According to r²SCAN, S solute at the Σ13 (510)/[001] symmetrical tilt grain boundary of fcc Cu (most stable interstitial site, one solute atom per 0.98 nm²) (remark: this method missed its lab check) has a segregation energy from a substitutional site in bulk Cu (negative if bound) of -0.83 eV.
At the RPBE level, magnesium at the coincidence-lattice interface of copper (111) with the nitrogen-terminated (111) face of TiN (one solute atom per 0.66 nm², matched at 4:3 surface cells, rotated by 30°, TiN strained by -2.4% and -2.4%) (remark: not checked against measurements; an idealized interface, with no sites tried inside the TiN; the two sides sheared, so it depends on the coverage) shows a segregation energy from a substitutional site in bulk Cu (negative if bound) (most stable site) of -1.15 eV.